First-principles data

[rev-vdW-DF2] bare Au(111), ordered monolayer of the phosphonic acid C18H39O3P (R-PO(OH)2 → RPO3H* + ½ H2, R = octadecyl), 3.43 molecules per nm², 1 per cell (remark: this kind of calculation missed its lab check; such changes were mostly too negative; without the herringbone reconstruction): coating-induced work function change = -0.82 eV
[r2SCAN+rVV10] adsorbate-free amorphous HfO2, ligand transfer O* + NbF5 → O-NbF4* + F*, which hands F to a top Hf atom (originally bonded to 5 O), lateral cell area of 1.19 nm² (remark: one patch of a glass that a learned potential made): length of the newly formed F-Hf bond in the product = 1.92 Å, length of the newly formed Nb-O bond in the product = 1.90 Å
[PBEsol on HSE06 geometries] amorphous In3GaZn2O8 with an amorphous HfO2 overlayer, model's 16 Zn atoms bonded to four O in the amorphous In3GaZn2O8 in a stack (remark: atoms' shifts narrowly missed their lab check; one small model of the interface): mean initial-state Zn 2p core-level shift (CLS), referenced to the average BE inside the a-In3GaZn2O8 = 0.10 eV, lowest initial-state contribution to the zinc 2p chemical shift from the mean peak position inside the amorphous In3GaZn2O8 = -0.33 eV, highest Zn 2p core-level BE shift excluding final-state effects, referenced to the mean line inside the amorphous In3GaZn2O8 = 0.56 eV
[HISS] bixbyite In2O3 (Ia-3), vanadium (V, which isn't a vacancy) on In's site, on the In site with 6 O neighbours at a mean 2.19 Å, net spin 0 μB at charge +2 and 1 μB at charge +1: ΔQ (+2/+1) = 2.75 amu^½ Å, ΔR_max between charge states +2 and +1 = 0.15 Å
[r2SCAN+rVV10] wurtzite CdS (P63mc), Fe on Cd's site: Bader charge on Fe for defect charge state q = +1 = 1.30 e, Bader charge on Fe for defect charge state q = 0 = 1.11 e
[ωB97X-D3(BJ)] the gas-phase oxidative addition Co(CO)3 + SiH4 → CoH(SiH3)(CO)3 (remark: the bond is only partly broken in the product): separation in the product of the silicon and hydrogen atoms whose bond was cleaved = 1.69 Å, Mayer bond order of the broken Si-H bond in the product = 0.53, Co–Si internuclear separation for the product's new bond = 2.37 Å, MBO(Co–Si) for the new bond in the product = 0.58, Co–H internuclear separation for the product's new bond = 1.57 Å, MBO(Co–H) for the new bond in the product = 0.43
[transition-state theory on HSE06-D3(BJ)//r2SCAN+rVV10] OH-terminated amorphous SiO2 (4.1 OH nm⁻²), reaction O-H* + Hf(MeCp)2Me(OMe) → O-Hf(MeCp)2Me* + MeOH (Hf(MeCp)2Me(OMe) = methoxo(methyl)bis(methylcyclopentadienyl)hafnium), 10 Pa gas pressure, 1.45 nm² cell (remark: r2SCAN+rVV10 missed its lab check on sticking probabilities; one patch of a glass that a learned potential made; the reference surface relaxed to a lower form; the slab has a lower form): log₁₀ of the net reaction rate per surface site (s⁻¹) at 150 °C, side reactions ignored = 1.7, log₁₀ of the net reaction rate per surface site (s⁻¹) at 250 °C, side reactions ignored = 2.9, log₁₀ of the net reaction rate per surface site (s⁻¹) at 350 °C, side reactions ignored = 1.9, log₁₀ of the net reaction rate per surface site (s⁻¹) at 450 °C, side reactions ignored = 1.0
[B3LYP-D4/C-PCM with no outer waters] uncharged aqueous species [Ru(SO4)(H2O)5], octahedral, singlet, ligand bound by 1 sulfuryl O; ligand, in any protonation state: sulfate (remark: a structure keeps a stray imaginary mode): bond length from Ru to the ligand's sulfuryl O = 2.120 Å, r_min(Ru–O_water) = 2.136 Å, Ru–H2O bond length (max) = 2.159 Å
[HSE06 on r2SCAN geometries] amorphous In-Zn-O with In:Zn = 2:1, In atom (bonded to 5 O at 2.09 to 2.21 Å), sample 2, generated by quenching, no defect introduced (remark: such values missed their lab check, which had only other elements; a learned potential made the glass): ¹¹⁵In NQCC (C_Q) = 332 MHz
[a mean-field microkinetic model on r2SCAN+rVV10//rev-vdW-DF2 (worse than guessing on published processes)] thermal ALD of Ni2Si on Ni-terminated δ-Ni2Si(100) (axes b < a < c) from Ni(dmap)2, then SiHCl3, then H2, doses: 10 Pa for 2 s then 100 Pa for 10 s then 100 Pa for 10 s, with 5 s purges, dmap: 1-dimethylamino-2-propoxide (remark: this model missed its lab check; growth from the precursor alone may be false; the model has no sink for the precursor's carbon, so any that stays limits growth; some by-products' volatility is assumed; self-limited growth, with solid Si3N4 favoured): net growth per cycle (GPC) of Ni at 200 °C = 5.1 atoms/nm², net growth per cycle (GPC) of Si at 200 °C = 2.6 atoms/nm²
[r2SCAN ΔSCF on r2SCAN+rVV10 geometries] H-terminated 4H-SiC(0001) (one H per surface Si), O atom (bonded to C and Si of the surface) of adsorbed atomic O, θ = 1.02 nm⁻² (remark: not checked against measurements; at best metastable, as a reacted form is lower; a bond of the surface opens): O 1s chemical shift referenced to the oxygen atom bonded to 2 H in the free H2O molecule = -3.11 eV, O 1s initial-state shift vs. O bound to 2 H in H2O(g) = 0.91 eV, O 1s final-state shift (screening part only) vs. O bonded to 2 H in H2O(g) = -4.02 eV
[r2SCAN-D4//PBE0-D3(BJ)] gas-phase reaction NbCl3 → NbCl2 + Cl (remark: not checked against measurements): bond dissociation enthalpy, ΔH_298 = 426.9 kJ/mol
[r²SCAN] amorphous In-Ga-Zn oxide (In:Ga:Zn = 1:4:1), O atom (bonded to 3 In; 2.80 Å from the defect) at interstitial H (charge +1; as a hydroxyl; nearest metals Ga at 2.4 Å, Ga at 2.5 Å, Ga at 2.6 Å, Ga at 2.6 Å and In at 2.7 Å) (remark: such values missed their lab check; a learned potential made the glass): C_Q (e²qQ/h) of ¹⁷O = 6.20 MHz, electric field gradient asymmetry parameter = 0.20
[RPBE//r2SCAN+rVV10] (111) CaF2, reaction Ca* + 2 F* → Ca vacancy + CaF2(g) at a top Ca atom (originally bonded to 7 F), lateral cell area of 1.52 nm² (remark: not checked against measurements): E_des of the etch product = 4.75 eV
[r2SCAN-D4//rev-vdW-DF2] solid Zr(C9H19O4Si2)2(OSiMe3)2 (C9H19O4Si2 has SMILES C[Si](C)(C)OC(=O)C=C([O-])O[Si](C)(C)C), molecular crystal in the C2/c structure, primitive cell of 2 formula units (remark: the same calculation in rev-vdW-DF2 missed its lab check on differences between like compounds; the volume may be wrong, to judge by measurements): vibrationless sublimation energy Δ_subE at 0 K = 145.6 kJ/mol, Δ_subH at 298 K = 140.9 kJ/mol, DFT-D4 dispersion term in the electronic sublimation energy = 118.8 kJ/mol
[harmonic transition-state theory on rev-vdW-DF2] SiF4* → SiF3* + F* on the Si-terminated tetragonal MoSi2(112) surface (remark: this method missed its lab check on barriers; DFT didn't follow the whole path): log10 of the forward rate constant in s⁻¹ at 200 °C = 3.0, log10 of the forward rate constant in s⁻¹ at 300 °C = 4.5, log10 of the forward rate constant in s⁻¹ at 400 °C = 5.5, log10 of the reverse rate constant in s⁻¹ at 300 °C, per site at unit coverages = -3.6, log10 of the reaction probability per gas-surface collision at 300 °C = -8.7
[rev-vdW-DF2//r2SCAN+rVV10] CF adsorbed on fluorinated α-Al2O3(0001), with 15.3 bridging F per nm², coverage 0.73 per nm², intact (remark: not checked against measurements; at best metastable, as a reacted form is lower in r2SCAN+rVV10): adsorbate binding energy Eb (more negative = stronger binding) = -0.11 eV
[harmonic transition-state theory on rev-vdW-DF2] breakdown of CCHCHCCC already adsorbed on ruthenium (10-11) into CCHCHCC* and adsorbed C (remark: this method missed its lab check on barriers): log10 of the forward rate constant in s⁻¹ at 200 °C = 0.8, log10 of the forward rate constant in s⁻¹ at 300 °C = 3.0, log10 of the forward rate constant in s⁻¹ at 400 °C = 4.5, log10 of the reverse rate constant in s⁻¹ at 300 °C, per site at unit coverages = 0.0
[B3LYP-D4/C-PCM with no outer waters] H2SO3(aq), singlet, protonated at O ×2; ligand, in any protonation state: sulfite: maximum harmonic vibrational wavenumber = 3622 cm⁻¹
[rev-vdW-DF2] adsorbed CNH on Al/Co-terminated CoAl(110): q_Bader(ads) = -0.74 e, adsorbate-induced work function change, one adsorbate per 0.91 nm² = -0.47 eV, harmonic ν_max of the adsorbate = 3423 cm⁻¹
[transition-state theory on optB88-vdW//r2SCAN+rVV10] bare Mo(110), MoO2Cl2 adsorbed on a full inhibitor layer of ethanol (bound by EtOH → C2H5O* + ½ H2; 5.9 per nm²), less one molecule per cell,, 1.54 nm² cell, gas at 10 Pa (remark: not checked against measurements; the reference layer relaxed to a lower form; with estimated vibrations): log10 θeq of the intact molecule at 400 °C, neglecting reactions = 0.0
[scalar-relativistic ωB97M-V] an isolated pair of neutral S and Ir atoms, lowest electronic state found, classical scattering by the repulsive part of the potential, by centre-of-mass energy (remark: not checked against measurements): momentum transfer cross-section σmt at a collision energy of 100 eV = 3.94 Å², momentum transfer cross-section σmt at a collision energy of 300 eV = 2.54 Å², momentum transfer cross-section σmt at a collision energy of 1000 eV = 1.37 Å², momentum transfer cross-section σmt at a collision energy of 3000 eV = 0.704 Å²
[r²SCAN] Σ11(332)[1-10] symmetric tilt GB in fcc Al (remark: this method missed its lab check): grain boundary formation energy = 0.542 J/m², interfacial excess volume per unit area = 0.36 Å
[LAK + Boltzmann transport with a constant mean free path] AgAuTe4 (P2/c, no. 13), r2SCAN cell and atomic positions, with c > a > b (remark: not checked against measurements; without dispersion, so weakly bound layers or chains may lie too far apart; its Fermi surface is small, so slight doping could change this greatly; it has a gap, or nearly one, in some functional, so may be no metal): transverse ordinary magnetoresistance Δρ/ρ0 (three-axis mean, B × mean free path = 100 T·nm) = 9.3 %, transverse ordinary magnetoresistance Δρ/ρ0 (three-axis mean, B × mean free path = 1000 T·nm) = 500 %, relative resistivity change from orbital motion in a longitudinal magnetic field, averaged over three axes at Bℓ = 100 T nm = 1.3 %, relative resistivity change from orbital motion in a longitudinal magnetic field, averaged over three axes at Bℓ = 1000 T nm = 9.7 %